First-principles data

compound	case	method	remark	initial-state contribution to the Ga 1s binding energy shift from the average over Ga atoms in the defect-free film [eV]	ΔE_B(Ga 1s, initial state) with respect to the same site in the defect-free cell [eV]
amorphous Ga-Zn oxide (Ga:Zn = 2:1)	Ga atom (bonded to 4 O; 3.44 Å from the defect) at an O vacancy holding two H (charge +2; as one H on metal and a hydroxyl; the missing O was bonded to 2 Ga and 2 Zn; nearest metals Ga at 1.7 Å, Ga at 2.3 Å, Zn at 2.4 Å, Zn at 2.5 Å and Ga at 3.5 Å)	r²SCAN	not checked against measurements; a learned potential made the glass; without the cell's charged background, about 0.2 eV higher per unit of positive charge; with the core hole its sign may differ	0.35	-0.07
amorphous In-Ga-Zn-O (In:Ga:Zn = 1:1:4)	Ga atom (bonded to 4 O; 3.69 Å from the defect) at interstitial H (charge +1; as a hydroxyl; nearest metals Zn at 2.4 Å, In at 2.5 Å, Zn at 2.5 Å, In at 2.6 Å and Zn at 2.7 Å)	r²SCAN	not checked against measurements; a learned potential made the glass; includes a lasting rearrangement of the glass; without the cell's charged background, about 0.2 eV higher per unit of positive charge; with the core hole its sign may differ	0.12	-0.06
amorphous ternary oxide containing gallium and zinc in a mole ratio of 5 to 1	Ga atom (bonded to 5 O; 3.07 Å from the defect) at an O vacancy (charge 0; the missing O was bonded to 3 Ga; nearest metals Ga at 1.5 Å, Ga at 1.6 Å, Ga at 2.8 Å, Ga at 3.1 Å and Ga at 3.7 Å)	r²SCAN	not checked against measurements; a learned potential made the glass; with the core hole its sign may differ	0.42	0.20
amorphous ternary oxide containing indium and gallium in a mole ratio of 1 to 5	Ga atom (with a share of the trapped electrons; neighbours O at 1.90, 1.92 and 1.98 Å; nearest metal Ga at 2.54 Å; 2.54 Å from the defect) at interstitial H (charge -1; as a hydroxyl; nearest metals Ga at 2.4 Å, Ga at 2.5 Å, Ga at 2.5 Å, Ga at 2.7 Å and Ga at 2.8 Å)	r²SCAN	not checked against measurements; a learned potential made the glass; metals trap two of the electrons, and in HSE06 such forms are almost never as stable as charge +1; without the cell's charged background, about 0.2 eV higher per unit of positive charge; with the core hole its sign may differ	0.11	0.60